Computed values

Within r2SCAN+rVV10, (2×1)-reconstructed Si(100) with one H on every dimer atom after H→F exchange of 0.8 per nm² (1.18 nm² cell) (remark: this method missed its lab check on level shifts) is found to have a shift of the vacuum level from the unmodified surface, relative to the potential deep in the slab of 0.19 eV.

HBr/m-ZrO<sub>2</sub>(-111) at a coverage of 10.5 HBr per nm², starting from the clean surface (1.33 nm² cell) was studied in r2SCAN+rVV10 (remark: a rebuilt layer, which a real surface needn't reach), where its shift of the vacuum level from the unmodified surface, relative to the potential deep in the slab equals 1.74 eV.

initially clean bixbyite Y<sub>2</sub>O<sub>3</sub>(111) with 1.5 O atoms per nm² each replaced by 2 Cl (1.94 nm² cell) was studied in HSE06//r2SCAN+rVV10, where its shift of the vacuum level from the unmodified surface, relative to the potential deep in the slab equals 0.96 eV.

Within RPBE//r2SCAN+rVV10, a restructured hexagonal La<sub>2</sub>O<sub>3</sub>(0001) surface, hydroxylated with OH groups, onto which 5.0 HF per nm² have been adsorbed (1.20 nm² cell) (remark: a rebuilt layer, which a real surface needn't reach) is found to have a shift of the vacuum level from the unmodified surface, relative to the potential deep in the slab of 0.71 eV.

β-Si<sub>3</sub>N<sub>4</sub>(10-10) after exchange of 2.3 N/nm² for F at a F:N ratio of 3:1, starting from the bare surface (1.32 nm² cell) was studied in rev-vdW-DF2//r2SCAN+rVV10 (remark: a rebuilt layer, which a real surface needn't reach), where its shift of the vacuum level from the unmodified surface, relative to the potential deep in the slab equals 0.84 eV.

GaN(0001) with 75% of the surface Ga atoms terminated by OH and 25% by H<sub>2</sub>O, after adsorption of 1.9 HCl/nm² (1.05 nm² cell) was studied in r2SCAN+rVV10 (remark: a rebuilt layer, which a real surface needn't reach; the polar slab has an unscreened field; the starting surface has a lower form), where its shift of the vacuum level from the unmodified surface, relative to the potential deep in the slab equals 0.59 eV.

aminated m-HfO<sub>2</sub>(001) (initially 3.8 μ-NH<sub>2</sub> nm⁻² and 3.8 μ-OH nm⁻²) at an adsorbed HCl coverage of 5.7 nm⁻² (1.05 nm² cell) was studied in HSE06//r2SCAN+rVV10 (remark: a rebuilt layer, which a real surface needn't reach; the starting surface has a lower form), where its shift of the vacuum level from the unmodified surface, relative to the potential deep in the slab equals 0.87 eV.

initially clean bixbyite In<sub>2</sub>O<sub>3</sub>(111) with 3.4 O atoms per nm² each replaced by 2 Br (1.78 nm² cell) was studied in HSE06//r2SCAN+rVV10 (remark: a rebuilt layer, which a real surface needn't reach), where its shift of the vacuum level from the unmodified surface, relative to the potential deep in the slab equals 1.18 eV.

Within r2SCAN+rVV10, H/AlN(10-10) with 19.4 H atoms nm⁻² adsorbed on the originally clean surface (0.93 nm² cell) (remark: a rebuilt layer, which a real surface needn't reach) is found to have a shift of the vacuum level from the unmodified surface, relative to the potential deep in the slab of 1.24 eV.

F-adsorbed Ge(100) (θ = 12.5 F/nm², clean starting surface: p(2×2), buckled dimers) (1.28 nm² cell) was studied in r2SCAN+rVV10 (remark: a rebuilt layer, which a real surface needn't reach; this method missed its lab check on level shifts), where its shift of the vacuum level from the unmodified surface, relative to the potential deep in the slab equals 2.51 eV.

Within HSE06//r2SCAN+rVV10, fluorinated α-Al<sub>2</sub>O<sub>3</sub> (0001) surface, bridging F density 15.3 nm⁻², following replacement of 2.9 O nm⁻² at 2 F per O (1.37 nm² cell) (remark: a rebuilt layer, which a real surface needn't reach) is found to have a shift of the vacuum level from the unmodified surface, relative to the potential deep in the slab of 1.02 eV.

Cl-substituted rutile TiO<sub>2</sub>(110) (initially bare, 5.2 O/nm² replaced, 2 Cl per O) (1.15 nm² cell) was studied in HSE06//r2SCAN+rVV10 (remark: a rebuilt layer, which a real surface needn't reach; sensitive to the slab's thickness), where its shift of the vacuum level from the unmodified surface, relative to the potential deep in the slab equals 1.11 eV.